compound	symmetry	case	theory	remark	result
hydroxylated (101) face of α-cristobalite SiO₂ with 4.9 OH nm⁻² present as single silanols	-	band of the O-H stretch of hydrogen-bonded OH bonded to Si (the lower in wavenumber of 2 such; one mode per cell) at the reacting site after the step O-H* + SiMe2(NMe2)2 → O-SiMe(NMe2)2* + CH4, 1.6 nm² cell	rev-vdW-DF2	such values missed their lab check in r2SCAN+rVV10; the product may have lower forms	ν̃_harm 2523 cm⁻¹
monoclinic HfO2	P21/c	C on O's site next to Ta on Hf's site, charge -2, at a 4-fold site of O, C1 symmetry, local vibrational mode: the only one	RPBE at r²SCAN's lattice	its lab check passed, but had no case like this; may lie within the host's longitudinal optical band	ν_harm 838 cm⁻¹
ZnO (zinc(II) oxide)	-	pair made of zinc-site lithium and oxygen-site nitrogen, charge -1, C3v symmetry, local vibrational mode: the 3rd highest of 4, degenerate, in a phonon gap	r2SCAN	its lab check passed, but had no case like this	ν_harm 338 cm⁻¹; ν̃_harm (¹⁴N → ¹⁵N at the defect's N) 333 cm⁻¹; ω_harm (¹⁶O→¹⁸O, one O at 1.93 Å from defect Li) 332 cm⁻¹
β-Si₃N₄(0001) (NH₂: 6.0 nm⁻², NH: 6.0 nm⁻²)	-	band of the rock of NH2 bonded to Si (one mode per cell) at the reacting site after the step N-H* + SiMe2(NMe2)2 → N-SiMe(NMe2)2* + CH4, 1.5 nm² cell	r²SCAN+rVV10	such values missed their lab check in r2SCAN+rVV10; the product may have lower forms	ν̃_harm 927 cm⁻¹; harmonic freq. (deuterated, H → D) 736 cm⁻¹
Si(111) with a full monolayer of H in on-top sites	-	band of the bend of SiH bonded to three Si (18 modes per cell), 1.2 nm² cell	rev-vdW-DF2	-	intensity-weighted band center in the harmonic approximation 598 cm⁻¹
2H-tungsten disulphide	P6₃/mmc, hexagonal	interstitial hydrogen atom, 2H polytype, at the measured lattice, charge 0, Cs symmetry, local vibrational mode: the highest of 4, mainly a stretch of S-H	RPBE	rough, as the stretch pulls hard on its neighbours	ν_harm 1726 cm⁻¹
4H-carborundum	-	pair made of silicon-site aluminum and a native carbon interstitial, 4H polytype, charge -1, Cs symmetry, local vibrational mode: the highest of 2, mainly a stretch of C-C	r2SCAN	-	ν_harm 1573 cm⁻¹; harmonic frequency with ¹³C substituted for ¹²C at the defect C atom 1543 cm⁻¹; ω_harm (¹²C → ¹³C at one C 1.35 Å from defect C) 1543 cm⁻¹
fluorinated α-Al2O3(0001), with 15.3 bridging F per nm²	-	band of the antisymmetric Al-F stretch of F bonded to two Al (mixed with the motion of the slab's own bonds; skeletal bend at Al bonded to three F and three O; the lower in wavenumber of 2 such; 8 modes per cell), 1.4 nm² cell	PBEsol	such values missed their lab check in r2SCAN+rVV10; less sure, as it couples to atoms that were held	intensity-weighted band center in the harmonic approximation 491 cm⁻¹
cubic indium sesquioxide	-	pair made of oxygen-site carbon and an interstitial hydrogen atom, charge +1, C1 symmetry, local vibrational mode: the highest of 6, mainly a stretch of C-H	RPBE at r²SCAN's lattice	-	ν_harm 2837 cm⁻¹
β-Ga2O3	C2/m	C on O's site next to Hf on Ga's site, charge -1, at a 6-fold site of Ga and a 4-fold site of O, C1 symmetry, local vibrational mode: the only one, mainly a stretch of Ga-C	HSE06 at r²SCAN's lattice	its lab check passed, but had no case like this	ν_harm 926 cm⁻¹
InGaZnO₄ (indium gallium zinc oxide)	P2/m, monoclinic	pair made of gallium-site silicon and a zinc-on-gallium antisite defect, Ga and Zn ordered in rows, charge 0, C1 symmetry, local vibrational mode: the highest of 4	RPBE at r²SCAN's lattice	its lab check passed, but had no case like this	ν_harm 901 cm⁻¹
zinc-blende InP	F-43m	Cd on In's site next to O on P's site, charge 0, C3v symmetry, local vibrational mode: the 2nd highest of 2, in a phonon gap	RPBE at r²SCAN's lattice	its lab check passed, but had no case like this; the structure may be metastable in r2SCAN	harmonic wavenumber for a supercell of 64 lattice sites with single-k-point sampling 222 cm⁻¹
AlN (aluminium nitride)	-	pair made of a nitrogen-site vacancy and an interstitial hydrogen atom, charge 0, Cs symmetry, local vibrational mode: the 3rd highest of 3, a bend or wag of H across its bonds to Al and Al	PBEsol at r²SCAN's lattice	-	ν_harm 1045 cm⁻¹